Calculated properties

Pd2B (space group Pnnm, No. 58), (010) surface plane; r2SCAN; WF 4.50 eV
Pt2TiO6 (space group Pnn2, No. 34), (310) surface plane; r2SCAN; WF 6.65 eV
VCr3Si (space group R3m, No. 160), (11-20) surface plane; r2SCAN; WF 4.72 eV
NaTaTe2 (space group P6_3/mmc, No. 194), (10-10) surface plane; r2SCAN; WF 3.38 eV
Zr2CN (space group C2/m, No. 12), (31-1) surface plane; r2SCAN; WF 2.65 eV
LiCo3Ni4Si14 (space group C2/m, No. 12), (102) surface plane, spin-restricted; r2SCAN; WF 4.48 eV
BaIr2P2 (space group I4/mmm, No. 139), (105) surface plane; r2SCAN; WF 3.02 eV
ReRuB2 (space group P-6m2, No. 187), (11-24) surface plane; r2SCAN; WF 4.31 eV
Cu3Au-type ZrIr3, (211) surface plane; r²SCAN+rVV10; WF 4.55 eV
BiInS2 (space group P21/m), (101) surface; r²SCAN+rVV10; WF 4.78 eV
MgBeBN (space group P6_3/mmc, No. 194), (10-12) surface plane; r2SCAN; WF 3.25 eV
MoReSi2 (space group P2_1, No. 4), (102) surface plane; r2SCAN; WF 4.71 eV
Fe4CoAlSi4 (space group P4mm, No. 99), (110) surface plane; r2SCAN; WF 4.83 eV
Pt2Ga2Al (space group P3m1, No. 156), (11-20) surface plane; r2SCAN; WF 4.89 eV
NbZn2 (space group P63/mmc), (11-22) surface; r2SCAN; WF 4.24 eV
Li2HfPt2Ag (space group P4/mmm), (001) surface; PBEsol; WF 3.89 eV